DFT-PBE predicts that Zr₃CN₂ (001) in Immm, #71 (t_film = 19.5 Å) (remark: doubtful: it includes the strain energy of another functional's geometry) has a γ_surf of 2.38 J/m². DFT (LDA) predicts that GeSiO₄ (100) in P2₁, #4 (t_film = 4.3 Å) has a calculated E_gap of 4.21 eV.